Calculated properties

Compound; Case; Functional; Remark; Result
an isolated pair of neutral Ar and Sn atoms; lowest electronic state found, head-on collision, by centre-of-mass energy; scalar-relativistic PBE0; not checked against measurements; "classical turning point at 1000 eV 0.592 angstrom; classical turning point at 3000 eV 0.3991 angstrom"
pair of neutral Co atoms in vacuum; lowest state found, impact parameter b = 0, vs. Ecm; scalar-relativistic ωB97M-V; not checked against measurements; "classical turning point at 1000 eV 0.520 angstrom; classical turning point at 3000 eV 0.3694 angstrom"
Pd + Re system (two neutral atoms in free space); lowest state found, impact parameter b = 0, vs. Ecm; scalar-relativistic MP2; "not checked against measurements; lacks spin-orbit coupling, which matters here; less sure, as one determinant describes the pair poorly"; "classical turning point at 1 eV 1.940 angstrom; classical turning point at 3 eV 1.832 angstrom; classical turning point at 10 eV 1.642 angstrom"
an isolated pair of neutral Zn and Ru atoms; lowest electronic state found, head-on collision, by centre-of-mass energy; scalar-relativistic ωB97M-V; not checked against measurements; "classical turning point at 1 eV 1.952 angstrom; classical turning point at 3 eV 1.803 angstrom; classical turning point at 10 eV 1.579 angstrom; classical turning point at 30 eV 1.334 angstrom; classical turning point at 100 eV 1.064 angstrom; classical turning point at 300 eV 0.830 angstrom"
N + Fe system (two neutral atoms in free space); lowest state found, impact parameter b = 0, vs. Ecm; scalar-relativistic MP2; not checked against measurements; "classical turning point at 30 eV 0.883 angstrom; classical turning point at 100 eV 0.699 angstrom; classical turning point at 300 eV 0.536 angstrom; classical turning point at 1000 eV 0.356 angstrom; classical turning point at 3000 eV 0.2211 angstrom"
S + Cs system (two neutral atoms in free space); lowest state found, impact parameter b = 0, vs. Ecm; scalar-relativistic ωB97M-V; not checked against measurements; "classical turning point at 1 eV 2.029 angstrom; classical turning point at 3 eV 1.916 angstrom; classical turning point at 10 eV 1.697 angstrom; classical turning point at 30 eV 1.443 angstrom; classical turning point at 100 eV 1.142 angstrom; classical turning point at 300 eV 0.847 angstrom"
Y + Nb system (two neutral atoms in free space); lowest state found, impact parameter b = 0, vs. Ecm; scalar-relativistic LDA; not checked against measurements; "classical turning point at 1 eV 1.752 angstrom; classical turning point at 3 eV 1.694 angstrom; classical turning point at 10 eV 1.568 angstrom; classical turning point at 30 eV 1.389 angstrom; classical turning point at 100 eV 1.141 angstrom; classical turning point at 300 eV 0.904 angstrom"
an isolated pair of neutral K and As atoms; lowest electronic state found, head-on collision, by centre-of-mass energy; scalar-relativistic MP2; not checked against measurements; classical turning point at 1000 eV 0.527 angstrom
Sc + La system (two neutral atoms in free space); lowest state found, impact parameter b = 0, vs. Ecm; scalar-relativistic r²SCAN; not checked against measurements; "classical turning point at 300 eV 0.862 angstrom; classical turning point at 1000 eV 0.609 angstrom; classical turning point at 3000 eV 0.4284 angstrom"
He + Hf system (two neutral atoms in free space); lowest state found, impact parameter b = 0, vs. Ecm; scalar-relativistic r²SCAN; not checked against measurements; "classical turning point at 300 eV 0.4674 angstrom; classical turning point at 1000 eV 0.295 angstrom; classical turning point at 3000 eV 0.1817 angstrom"
Ca + Y system (two neutral atoms in free space); lowest state found, impact parameter b = 0, vs. Ecm; scalar-relativistic PBE0; not checked against measurements; "classical turning point at 1 eV 2.402 angstrom; classical turning point at 3 eV 2.055 angstrom; classical turning point at 10 eV 1.698 angstrom; classical turning point at 30 eV 1.398 angstrom; classical turning point at 100 eV 1.078 angstrom; classical turning point at 300 eV 0.816 angstrom"
K + Xe system (two neutral atoms in free space); lowest state found, impact parameter b = 0, vs. Ecm; scalar-relativistic PBE0; not checked against measurements; "classical turning point at 1000 eV 0.606 angstrom; classical turning point at 3000 eV 0.4128 angstrom"
Ti + W system (two neutral atoms in free space); lowest state found, impact parameter b = 0, vs. Ecm; scalar-relativistic CCSD(T); not checked against measurements; "classical turning point at 300 eV 0.836 angstrom; classical turning point at 1000 eV 0.621 angstrom; classical turning point at 3000 eV 0.4449 angstrom"
Os + Pb system (two neutral atoms in free space); lowest state found, impact parameter b = 0, vs. Ecm; scalar-relativistic ωB97M-V; not checked against measurements; "classical turning point at 300 eV 1.042 angstrom; classical turning point at 1000 eV 0.792 angstrom; classical turning point at 3000 eV 0.596 angstrom"
Y + Xe system (two neutral atoms in free space); lowest state found, impact parameter b = 0, vs. Ecm; scalar-relativistic CCSD(T); not checked against measurements; classical turning point at 3000 eV 0.501 angstrom
Zn + Y system (two neutral atoms in free space); lowest state found, impact parameter b = 0, vs. Ecm; scalar-relativistic Hartree-Fock; not checked against measurements; "classical turning point at 1 eV 2.503 angstrom; classical turning point at 3 eV 2.107 angstrom; classical turning point at 10 eV 1.712 angstrom; classical turning point at 30 eV 1.379 angstrom; classical turning point at 100 eV 1.063 angstrom; classical turning point at 300 eV 0.819 angstrom"